First-principles data

| crystal | space group | system | functional | result |
|---|---|---|---|---|
| monoclinic sodium gadolinium telluride NaGd₂Te₃ | #12 | - | r²SCAN | shear modulus of elasticity 26 GPa; Young modulus 64 GPa |
| ThNiGe3 | P2/m | (110) surface, no spin | r²SCAN | surface energy σ 1.14 J/m2 |